First-principles data

K2NiF4-type Rb$_2$MgF$_4$ (I4/mmm) was studied in PET-MAD-S 1.6 (machine-learned potential), where its incompressibility equals 46 GPa.
rock salt zirconium monocarbide was studied in PBE, where its incompressibility equals 223 GPa. Measurements on it find a bulk modulus of 226 GPa (initial value from lattice parameter compression, shock-based marker pressure scale, high-pressure X-ray diffraction).
trigonal Hg$_6$SSe$_2$Te$_3$ (P3m1) was studied in PET-OMat-S (machine-learned potential), where its incompressibility equals 36 GPa.
TlAlPAs (Pmm2) was studied in PET-OMAD-S (machine-learned potential), where its incompressibility equals 62 GPa.
LiNbO3 (P4/mbm) was studied in PET-OMAD-S (machine-learned potential), where its incompressibility equals 146 GPa. As measured, LiNbO3 (R3c) has a bulk modulus of 112 GPa.
Within PET-OMAD-S (machine-learned potential), monoclinic Mg$_4$AgBi$_2$Sb$_3$ (Pm) is found to have an incompressibility of 39 GPa.
trigonal NbZrTiO$_6$ (P3m1) was studied in SevenNet-0 (machine-learned potential), where its incompressibility equals 211 GPa.
Within PET-MAD-S 1.6 (machine-learned potential), TiO2 (C2/c) is found to have an incompressibility of 33 GPa. When TiO2 (phase not stated) is measured, the bulk modulus is 208 GPa.
Within EAM (force field), Mo3Ni (Pm-3m) is found to have an incompressibility of 106 GPa.
Within rigid-ion Morse (force field), orthorhombic BaSr$_2$Ti$_3$O$_9$ (Cmmm) is found to have an incompressibility of 166 GPa.
monoclinic In$_4$SbAlAs$_5$P (Cm) was studied in PET-OMat-S (machine-learned potential), where its incompressibility equals 45 GPa.
R8 Sn (R-3) was studied in PBEsol, where its incompressibility equals 36 GPa. When Sn (I41/amd) is measured, the bulk modulus is 53 GPa.